Si(111) with one H on each top Si atom, etch step F2(g) → F (on a further Si) + F (on the site's own Si), with the surface's Si-Si (the named bond) and Si-Si parted (the first reaction of F2 near the Si-Si back bond of (*Si)2SiF2; once the site has reacted with 1 HF), 1.15 nm² surface cell by r²SCAN+rVV10 (remark: this method missed its lab check on barriers; another bond may react more easily; no saddle was found) -> activation barrier (from the start of the path) 0.00 eV
single Ni atom on freestanding pristine monolayer 1H-WS2, TS for passing through the sheet by r²SCAN+rVV10 -> deformation energy of the sheet 3.36 eV